| Compound | Symmetry | Case | Method | Remark | Result |
|---|---|---|---|---|---|
| Cu3Si2 | R-3m | (10-11) surface, 9.3 Å film | DFT-HSE06 | - | computed band gap 0.0 eV |
| tetragonal ordered Cd0.4Hg0.4Zn0.2Te | #119 | As replacing Te (next to 4 Hg), 4% As doping | DFT (LDA) | - | computed E_gap (HOMO-LUMO) 0.000 eV |
| tetragonal Ge2Ir2La | #129 | - | PET-MAD-S 1.6 (machine-learned potential) | - | V/N 19 Å3/atom |
| L12 Ir3V | - | In replacing vanadium, 1 out of 8 | optB86b-vdW | - | D(E) averaged from about 0.4 eV below to about 0.4 eV above EF 0.649 states/eV per atom |
| rhombohedral Ba4BrHN2 | #166 | (11-20) facet, slab thickness = 4.0 Å | DFT-PBEsol | - | EA 1.1 eV |
| cubic PtV7 | #229 | Cu replacing Pt, 1 out of 4 | DFT-PBEsol | - | D(E) averaged from about 0.4 eV below to about 0.4 eV above EF 1.222 states/eV per atom |
| trigonal C2NTaTi2 | #164 | neutral missing Ta atom, 24-atom supercell | DFT-r2SCAN | - | D(E) averaged from about 0.4 eV below to about 0.4 eV above EF 0.192 states/eV per atom |
| GeSb2Te4 | R3m | - | B1WC | doubtful | computed widest DOS gap near the Fermi level EF 0.676 eV; computed E_gap (HOMO-LUMO) 0.676 eV |
| tetragonal BFeSr | #129 | (1 0 0) facet, slab thickness = 5.5 Å | DFT-r2SCAN | - | magnetic moment 0.6 μB/atom |
| tetragonal Pd2VZn | #123 | neutral missing Zn atom, 32-atom supercell | HSE12 | - | D(E) averaged from about 0.4 eV below to about 0.4 eV above EF 0.413 states/eV per atom |
| orthorhombic Cu4In3Sn | #25 | - | DFT-r2SCAN | - | cell parameter a 3.515 Å; b-axis length 4.122 Å; unit-cell edge length c 9.725 Å |
| monoclinic BCa3Ir2 | #15 | (1 0 0) facet, slab thickness = 13.4 Å | DFT-HSE06 | doubtful: it includes the strain energy of another functional's geometry | E_surf 1.1 J/m^2 |